Simulation summary

According to DFT-r2SCAN, Co diffusion along the Σ13 (320)[001] symmetric tilt grain boundary in fcc Cu (remark: this method missed its lab check) has a relative energy of substitutional Co, referenced to the most stable Co state there of 0.00 eV, a substitutional cobalt–copper vacancy pair energy relative to the most stable cobalt state there of 0.24 eV and a relative energy of the Co interstitial or interstitialcy, referenced to the most stable Co state there of 0.30 eV.
According to DFT-PBEsol, Co interface diffusion at the Rh(111) ∥ β-Si₃N₄(0001) CSL interface (25:3 surface unit cells, twist angle 30°, in-plane strain in Si₃N₄ of 2% and 2%) (remark: the same calculation in r2SCAN missed its lab check; an idealized interface) has a relative energy of substitutional Co, referenced to the most stable Co state there of 0.00 eV, a substitutional cobalt–rhodium vacancy pair energy relative to the most stable cobalt state there of 0.64 eV and a relative energy of the Co interstitial or interstitialcy, referenced to the most stable Co state there of 0.92 eV.